Simulation summary

- tetragonal Sr5ScMn2O10 (I4/mmm): PBE+U largest spin moment on one atom 3.520 μB